Computed values

Ga-doped wurtzite Al0.75Sc0.25N with Ga on 8.33% of cation sites, (0001) film, +3% epitaxial strain, one Al32Sc12Ga4N48 SQS supercell
functional: r²SCAN+rVV10
effective coordination of Al atoms: 4.0
mean interatomic distance from Al to its bonded neighbors: 1.924 Å
effective coordination of Ga atoms: 4.0
mean interatomic distance from Ga to its bonded neighbors: 1.976 Å
effective coordination of Sc atoms: 4.1
mean interatomic distance from Sc to its bonded neighbors: 2.107 Å

zinc blende AlN with Mg on 25% of the cation sites and Ti on 25% of the cation sites, stress-free, one quasi-random Al24Mg12Ti12N48 cell
functional: r²SCAN+rVV10
effective coordination of Al atoms: 3.9
mean interatomic distance from Al to its bonded neighbors: 1.900 Å
effective coordination of Ti atoms: 3.9
mean interatomic distance from Ti to its bonded neighbors: 1.920 Å
effective coordination of Mg atoms: 3.9
mean interatomic distance from Mg to its bonded neighbors: 2.057 Å

rock salt Al0.83Sc0.17N with Lu on 4.17% of the cation sites, stress-free, one quasi-random Al38Sc8Lu2N48 cell
functional: r²SCAN+rVV10
effective coordination of Al atoms: 5.9
mean interatomic distance from Al to its bonded neighbors: 2.057 Å
effective coordination of Sc atoms: 5.9
mean interatomic distance from Sc to its bonded neighbors: 2.145 Å
effective coordination of Lu atoms: 5.9
mean interatomic distance from Lu to its bonded neighbors: 2.179 Å

La-doped wurtzite Al0.75Sc0.25N with La on 8.33% of cation sites, cell and ions relaxed to zero stress, single Al32Sc12La4N48 SQS cell
functional: r²SCAN+rVV10
effective coordination of Al atoms: 4.0
mean interatomic distance from Al to its bonded neighbors: 1.913 Å
effective coordination of La atoms: 4.0
mean interatomic distance from La to its bonded neighbors: 2.324 Å
effective coordination of Sc atoms: 4.0
mean interatomic distance from Sc to its bonded neighbors: 2.093 Å

wurtzite Al0.67Sc0.33N with P on 2.08% of the anion sites, stress-free, one quasi-random Al32Sc16PN47 cell
functional: r²SCAN+rVV10
effective coordination of Al atoms: 3.9
mean interatomic distance from Al to its bonded neighbors: 1.908 Å
effective coordination of Sc atoms: 4.0
mean interatomic distance from Sc to its bonded neighbors: 2.084 Å
effective coordination of N atoms: 3.8
mean interatomic distance from N to its bonded neighbors: 1.947 Å

tetragonal (P42/nmc) Hf0.5Zr0.5O2 co-doped with La on 3.12% and Al on 3.12% of the cation sites, with compensating vacancies on 1.56% of the O sites, cell and ions relaxed to zero stress, single Hf15Zr15LaAlO63 SQS cell
functional: r²SCAN+rVV10
remark: the tetragonal cell is distorted, and is tetragonal only on average
effective coordination of Al atoms: 4.2
mean interatomic distance from Al to its bonded neighbors: 1.841 Å
effective coordination of O atoms: 3.3
mean interatomic distance from O to its bonded neighbors: 2.132 Å

La-doped wurtzite Al0.67Sc0.33N with La on 8.33% of cation sites, (0001) film, -3% epitaxial strain, one Al28Sc16La4N48 SQS supercell
functional: r²SCAN+rVV10
effective coordination of Al atoms: 4.0
mean interatomic distance from Al to its bonded neighbors: 1.897 Å
effective coordination of Sc atoms: 4.0
mean interatomic distance from Sc to its bonded neighbors: 2.072 Å
effective coordination of La atoms: 4.0
mean interatomic distance from La to its bonded neighbors: 2.316 Å

monoclinic (P21/c) ZrO2 with Al on 6.25% and Ce on 3.12% of cation sites and compensating vacancies on 1.56% of O sites, cell and ions relaxed to zero stress, single Zr29Al2CeO63 SQS cell
functional: r²SCAN+rVV10
effective coordination of Al atoms: 5.3
mean interatomic distance from Al to its bonded neighbors: 1.934 Å
effective coordination of Zr atoms: 6.6
mean interatomic distance from Zr to its bonded neighbors: 2.137 Å
effective coordination of Ce atoms: 6.6
mean interatomic distance from Ce to its bonded neighbors: 2.254 Å

Y-doped wurtzite Al0.75Sc0.25N with Y on 16.7% of cation sites, (0001) film, +2% epitaxial strain, one Al28Sc12Y8N48 SQS supercell
functional: r²SCAN+rVV10
effective coordination of Al atoms: 3.9
mean interatomic distance from Al to its bonded neighbors: 1.929 Å
effective coordination of Y atoms: 4.2
mean interatomic distance from Y to its bonded neighbors: 2.242 Å
effective coordination of Sc atoms: 4.1
mean interatomic distance from Sc to its bonded neighbors: 2.117 Å

tetragonal (P42/nmc) Hf0.5Zr0.5O2 co-doped with Al on 3.12% and Sc on 3.12% of the cation sites, with compensating vacancies on 1.56% of the O sites, cell and ions relaxed to zero stress, single Hf15Zr15AlScO63 SQS cell
functional: r²SCAN+rVV10
remark: the tetragonal cell is distorted, and is tetragonal only on average
effective coordination of Al atoms: 4.0
mean interatomic distance from Al to its bonded neighbors: 1.811 Å
effective coordination of Hf atoms: 6.6
mean interatomic distance from Hf to its bonded neighbors: 2.128 Å
effective coordination of Zr atoms: 6.6
mean interatomic distance from Zr to its bonded neighbors: 2.148 Å

wurtzite AlN with Zn on 8.33% of the cation sites and Zr on 8.33% of the cation sites, (0001) film at -1% biaxial strain, one quasi-random Al40Zn4Zr4N48 cell
functional: r²SCAN+rVV10
effective coordination of Al atoms: 4.0
mean interatomic distance from Al to its bonded neighbors: 1.886 Å
effective coordination of Zn atoms: 3.9
mean interatomic distance from Zn to its bonded neighbors: 2.025 Å
effective coordination of Zr atoms: 4.0
mean interatomic distance from Zr to its bonded neighbors: 2.047 Å

layered hexagonal (held flat) Al0.75Sc0.25N with O on 6.25% of the anion sites and compensating vacancies on 2.08% of the cation sites, stress-free, one quasi-random Al35Sc12N45O3 cell
functional: r²SCAN+rVV10
effective coordination of Al atoms: 4.6
mean interatomic distance from Al to its bonded neighbors: 1.961 Å
effective coordination of Sc atoms: 4.9
mean interatomic distance from Sc to its bonded neighbors: 2.097 Å
effective coordination of N atoms: 4.5
mean interatomic distance from N to its bonded neighbors: 1.991 Å

h-BN-like AlN with 8.33% Lu substitution on the cation sublattice, layers constrained to be planar, +3% biaxial strain relative to the wurtzite phase's (0001) plane, one Al44Lu4N48 SQS cell
functional: r²SCAN+rVV10
effective coordination of Al atoms: 4.1
mean interatomic distance from Al to its bonded neighbors: 1.903 Å
effective coordination of Lu atoms: 4.7
mean interatomic distance from Lu to its bonded neighbors: 2.134 Å
effective coordination of N atoms: 4.0
mean interatomic distance from N to its bonded neighbors: 1.913 Å

Pca2_1 Hf0.5Zr0.5O2:(Al,Y) with 6.25% Al and 6.25% Y on the cation sublattice and 3.12% charge-compensating V_O on the O sublattice, cell and ions relaxed to zero stress, single Hf14Zr14Al2Y2O62 SQS cell
functional: r²SCAN+rVV10
effective coordination of Al atoms: 5.1
mean interatomic distance from Al to its bonded neighbors: 1.914 Å
effective coordination of Hf atoms: 6.5
mean interatomic distance from Hf to its bonded neighbors: 2.123 Å
effective coordination of Zr atoms: 6.4
mean interatomic distance from Zr to its bonded neighbors: 2.132 Å

(Al, Ce)-codoped Pbcn HfO2 with 12.5% Al and 6.25% Ce on the cation sublattice and 3.12% compensating vacancies on the O sublattice, cell and ions relaxed to zero stress, single Hf26Al4Ce2O62 SQS cell
functional: r²SCAN+rVV10
effective coordination of Al atoms: 5.0
mean interatomic distance from Al to its bonded neighbors: 1.890 Å
effective coordination of Hf atoms: 5.7
mean interatomic distance from Hf to its bonded neighbors: 2.074 Å
effective coordination of Ce atoms: 6.2
mean interatomic distance from Ce to its bonded neighbors: 2.269 Å

Mg/Hf co-doped zinc-blende AlN (16.7% Mg and 16.7% Hf, as fractions of cation sites), cell and ions relaxed to zero stress, single Al32Mg8Hf8N48 SQS cell
functional: r²SCAN+rVV10
effective coordination of Al atoms: 3.9
mean interatomic distance from Al to its bonded neighbors: 1.904 Å
effective coordination of Hf atoms: 4.0
mean interatomic distance from Hf to its bonded neighbors: 2.037 Å
effective coordination of Mg atoms: 4.0
mean interatomic distance from Mg to its bonded neighbors: 2.067 Å